2H-MoS2 (P63/mmc) with Nb on 2% of the Mo sites (3.7×10²⁰ cm⁻³), bulk layered crystal, periodic array of neutral dopants, at the undoped r2SCAN+rVV10 lattice, site symmetry -6m2 by r2SCAN+rVV10 (remark: not checked against measurements) => mean nearest-neighbor distance of Nb 2.445 Å, displacement of Nb from the lattice site 0.00 Å, mean nearest-neighbor distance of the replaced atom in the undoped host 2.405 Å
β-Ga2O3 (C2/m) with Nb on 8.33% of the Ga sites (3.2×10²¹ cm⁻³), periodic array of neutral dopants, site beside 6 O, at the undoped r2SCAN lattice, site symmetry m by r²SCAN (remark: not checked against measurements) => mean nearest-neighbor distance of Nb 2.104 Å, shortest nearest-neighbor distance of Nb 2.016 Å, longest nearest-neighbor distance of Nb 2.170 Å, displacement of Nb from the lattice site 0.04 Å, magnetic moment per dopant 1.82 μB, mean nearest-neighbor distance of the replaced atom in the undoped host 1.998 Å
InGaZnO4 in the R3m structure with 11.1% Nb occupancy of the In positions (dopant density 1.4×10²¹ cm⁻³), crystal with Ga and Zn in separate layers, periodic array of neutral dopants, at the undoped r2SCAN lattice, site symmetry m by r²SCAN (remark: not checked against measurements; the cell's shape limits the site symmetry; another form is close in energy, and other methods may prefer it) => mean nearest-neighbor distance of Nb 2.083 Å, shortest nearest-neighbor distance of Nb 2.067 Å, longest nearest-neighbor distance of Nb 2.101 Å, displacement of Nb from the lattice site 0.04 Å, mean nearest-neighbor distance of the replaced atom in the undoped host 2.188 Å
2H-WSe2 (space group P63/mmc) with Nb replacing 3.12% of the W atoms (5.0×10²⁰ cm⁻³), bulk layered crystal, periodic array of neutral dopants, at the undoped r2SCAN+rVV10 lattice, site symmetry -6m2 by r2SCAN+rVV10 (remark: not checked against measurements) => mean nearest-neighbor distance of Nb 2.570 Å, displacement of Nb from the lattice site 0.00 Å, mean nearest-neighbor distance of the replaced atom in the undoped host 2.533 Å